Computed values

compound; system; method; result
Si(100)-(2×1), with one Cl on each dimer atom, then modified (Cl replaced by F: 3.4 per nm²); recoil ejection of SiF from the surface, kick along the outward normal to the group SiF as a whole, which has 3 Si-Si bonds to the surface and whose Si lies 1.93 Å below the highest atom, 1.18 nm² cell at 0 K, one trajectory after a recoil of 8.091 eV; r²SCAN molecular dynamics; "outward z-displacement of SiF at time 112.05 fs 3.53 angstrom; outward z-displacement of SiF at time 141.48 fs 4.02 angstrom"
β-Si3N4(0001) with 6.0 F and 6.0 NH per nm²; recoil ejection of SiF from the surface, T = 0 K, supercell area 1.50 nm², one trajectory following a 21.86 eV outward normal recoil of the whole SiF species, with its Si atom 1.28 Å deeper than the topmost atom and 3 Si–N bonds to the surface; r²SCAN molecular dynamics; "outward z-displacement of SiF at time 5.73 fs 0.53 angstrom; outward z-displacement of SiF at time 11.63 fs 1.03 angstrom; outward z-displacement of SiF at time 19.05 fs 1.56 angstrom; outward z-displacement of SiF at time 27.44 fs 2.05 angstrom; outward z-displacement of SiF at time 37.19 fs 2.51 angstrom; outward z-displacement of SiF at time 52.19 fs 3.04 angstrom"